SevenNet-l3i5 (machine-learned potential) predicts that AuZn<sub>3</sub>SbO<sub>6</sub> [R-3c] has a lowest q = 0 optical phonon frequency ν<sub>opt</sub> (minus sign if imaginary) of -93.52 1/cm. rVV10 gives GeSb<sub>2</sub>Se<sub>2</sub>Te<sub>2</sub> [R3m] a lowest q = 0 optical phonon frequency ν<sub>opt</sub> (minus sign if imaginary) of 31.53 1/cm. GFN1-xTB (tight binding) gives CuAgCl2 [P-4m2] (at 1 GPa) (remark: doubtful: it relaxed to a cell whose proportions differ from the given one's by over 8%) a lowest q = 0 optical phonon frequency ν<sub>opt</sub> (minus sign if imaginary) of 55.44 1/cm. MACE-MPA-0 (machine-learned potential) predicts that SrCaTiO<sub>4</sub> [I4mm] has a lowest q = 0 optical phonon frequency ν<sub>opt</sub> (minus sign if imaginary) of -29.43 1/cm. DFT-PBEsol gives InScO<sub>3</sub> [R3m] a lowest q = 0 optical phonon frequency ν<sub>opt</sub> (minus sign if imaginary) of 108.9 1/cm, an average electronic part of the relative permittivity of 4.705, an isotropically averaged refractive index n(λ → ∞) of 2.169 and an optical birefringence (extraordinary minus ordinary) of -0.039. DFT-PBE predicts that RbAu<sub>3</sub>Se<sub>2</sub> [P-3m1] (+1.5% uniaxial strain along [0001], other dimensions held) has a lowest q = 0 optical phonon frequency ν<sub>opt</sub> (minus sign if imaginary) of 23.73 1/cm, an average electronic part of the relative permittivity of 5.551, an isotropically averaged refractive index n(λ → ∞) of 2.356 and an optical birefringence (extraordinary minus ordinary) of -0.451. MACE-MPA-0 (machine-learned potential) gives BaSrPb<sub>2</sub>O<sub>6</sub> [P4/mmm] a lowest q = 0 optical phonon frequency ν<sub>opt</sub> (minus sign if imaginary) of -83.23 1/cm. SevenNet-l3i5 (machine-learned potential) gives BaSrZr2O6 [Pmm2] a lowest q = 0 optical phonon frequency ν<sub>opt</sub> (minus sign if imaginary) of 52.04 1/cm. MACE-MPA-0 (machine-learned potential) gives TaWCN [Pmm2] a lowest q = 0 optical phonon frequency ν<sub>opt</sub> (minus sign if imaginary) of 93.43 1/cm. PET-OMat-S (machine-learned potential) predicts that Co<sub>3</sub>Ni<sub>3</sub>Cd<sub>2</sub>N<sub>2</sub> [P-4m2] has a lowest q = 0 optical phonon frequency ν<sub>opt</sub> (minus sign if imaginary) of 97.24 1/cm. revPBE predicts that barium titanium oxide [Amm2] (+1.2% biaxial strain in the (100) plane) has a lowest q = 0 optical phonon frequency ν<sub>opt</sub> (minus sign if imaginary) of 126.4 1/cm. Stillinger-Weber (force field) gives CdHgZn3Te5 [Cm] a lowest q = 0 optical phonon frequency ν<sub>opt</sub> (minus sign if imaginary) of 39.19 1/cm. DFT-PBE gives SrMgHfTiO6 [Pmmm] a lowest q = 0 optical phonon frequency ν<sub>opt</sub> (minus sign if imaginary) of -246.6 1/cm. DFT-r2SCAN gives In<sub>2</sub>AlSb<sub>3</sub> [P3m1] a lowest q = 0 optical phonon frequency ν<sub>opt</sub> (minus sign if imaginary) of 32.90 1/cm. PET-OMAD-S (machine-learned potential) gives SbAlP<sub>2</sub> [R3m] a lowest q = 0 optical phonon frequency ν<sub>opt</sub> (minus sign if imaginary) of 63.24 1/cm. PET-MAD-S 1.6 (machine-learned potential) predicts that CuO [P42/mmc] has a lowest q = 0 optical phonon frequency ν<sub>opt</sub> (minus sign if imaginary) of 170.8 1/cm.